Computed values

gas-phase dissociative electron attachment e⁻ + Cu(nacnac)(PF3) → Cu(PF3) + nacnac⁻, nacnac: N,N'-dimethyl-2,4-pentanediiminato by r2SCAN-D4//ωB97X-D3(BJ) (remark: not checked against measurements) => 0 K thermochemical limit for the reaction 2.96 eV